Computed values

When the potassium sodium lutetium phosphide K₂NaLuP₂ (Ibam) is calculated with r2SCAN+rVV10, the mean Bader charge on potassium atoms is 0.76 e, the mean Bader charge on sodium atoms is 0.79 e, the mean Bader charge on lutetium atoms is 1.66 e and the mean Bader charge on phosphorus atoms is -1.98 e.
When double perovskite O₆ScSr₂Ta (P2₁/c) is calculated with r2SCAN, the nearest-neighbour bond length d(Ta–O) is 1.99 Å, the nearest-neighbour bond length d(Sc–O) is 2.10 Å and the nearest-neighbour bond length d(Sr–O) is 2.54 Å.